Simulation summary

diamond (C), substitutional ruthenium atom (Ru<sub>C</sub>), charge +1, spin 1/2, about D2d symmetry, nucleus: C with 4 C at 1.51 to 1.56 Å, 2.58 Å from the atom with the most spin, mean of 8 alike by DFT-HSE06 => smallest-magnitude principal value of the ¹³C hyperfine tensor 5.44 MHz, intermediate-magnitude principal value of the ¹³C hyperfine tensor 5.64 MHz, A(¹³C) principal value (largest in magnitude) 9.96 MHz, part of the ¹³C hyperfine constant a<sub>iso</sub> due to core-electron spin polarization -0.61 MHz